According to r2SCAN+rVV10, the band of the antisymmetric C-H stretch of CH3 bonded to Si (6 modes per cell) at the reacting site before the step O-SiMe3* + BCl3 → O-BCl2* + SiMe3Cl (earlier: SiMe3(NMe2) binds at O-H and loses NMe2 as HNMe2) on α-cristobalite SiO2(101) with 4.9 single silanols per nm² (1.6 nm² cell) (remark: such values missed their lab check in r2SCAN+rVV10) has a harmonic freq. (intensity-weighted avg.) of 3094 cm⁻¹, an anharmonic wavenumber estimated from a Morse potential of 2968 cm⁻¹ and a harmonic band position after H → D exchange of 2288 cm⁻¹.